Calculated properties

Crystal & Symmetry & Case & Functional & Remark & Surface formation energy [J m⁻²] & experimental value \\
\hline
RhPtAl2 & P4/mmm & (110) surface, 6.6 Å film & PBEsol & doubtful: it includes the strain energy of another functional's geometry & 1.45 & - \\
(110)-oriented Fe$_{2}$CoNi surface & P4/mmm & slab thickness = 8.2 Å & MEAM (force field) & - & 2.02 & - \\
(001)-oriented CoPdGe$_{2}$ surface & P2$_{1}$ & slab thickness = 4.9 Å & LDA & doubtful: it includes the strain energy of another functional's geometry & 1.19 & - \\
(11-20)-oriented ordered Ga$_{0.2}$Al$_{0.8}$As surface & R3m & slab thickness = 6.1 Å & PBE+D3(BJ) & doubtful: it includes the strain energy of another functional's geometry & 0.97 & - \\
L11 PtCu & R-3m & (10-10) surface, 3.9 Å film & PBE & - & 1.70 & - \\
delta-WN & P-6m2 & (11-20) surface, 14.3 Å film & PBE & - & 1.66 & - \\
ZnTe (zinc telluride) & P6$_{4}$22 & (11-20) surface, slab thickness = 7.8 Å & MACE-MPA-0 (machine-learned potential) & - & 0.44 & ZnTe (F-43m): surface energy = 0.56 J/m² ((110) face, fracture energy, fracture experiments) \\
WNi4 & I4/m & (110) surface, 8.0 Å film & SevenNet-0 (machine-learned potential) & - & 2.28 & - \\
(10-10)-oriented TiMoN$_{2}$ surface & P-3m1 & slab thickness = 4.9 Å & PBE & - & 1.84 & - \\
(10-11)-oriented BaCd$_{2}$P$_{2}$ surface & P-3m1 & slab thickness = 3.4 Å & PBE & - & 0.43 & - \\
(11-20)-oriented InGa$_{2}$As$_{3}$ surface & P3m1 & slab thickness = 6.3 Å & PBE & - & 0.53 & - \\
(11-20)-oriented Ga$_{2}$AlP$_{3}$ surface & P3m1 & slab thickness = 3.9 Å & PBE+D3 & doubtful: it includes the strain energy of another functional's geometry & 0.85 & - \\
TiSiO$_{4}$ (titanium orthosilicate) & I4$_{1}$md & (110) surface, slab thickness = 6.6 Å & PBE & - & 0.59 & - \\
(100)-oriented Si$_{5}$C surface & Imm2 & slab thickness = 7.1 Å & MACE-MPA-0 (machine-learned potential) & - & 1.13 & - \\
(001)-oriented CoWP surface & Pnma & slab thickness = 13.4 Å & PBEsol & - & 2.83 & - \\
(110)-oriented ordered Hf$_{0.5}$Zr$_{0.5}$O$_{2}$ surface & I4$_{1}$/a & slab thickness = 7.1 Å & LDA & doubtful: it includes the strain energy of another functional's geometry & 1.47 & - \\